free-standing HfO₂ slab (parent phase: monoclinic P21/c, orientation: (111), cation layers: 8), with 4 H2O taken up on each face per 49 Å² cell / r2SCAN on r2SCAN+rVV10 geometries (remark: not checked against measurements; sensitive to the arrangement of H) / magnitude of the difference between its faces' vacuum levels: 0.00 eV
a free-standing (110) film of 8 cation layers cut from monoclinic (P21/c) Hf0.5Zr0.5O2, Hf and Zr in alternate planes, with 1 H2O taken up on each face per 38 Å² cell / r2SCAN on r2SCAN+rVV10 geometries (remark: not checked against measurements; sensitive to the arrangement of H) / magnitude of the difference between its faces' vacuum levels: 0.09 eV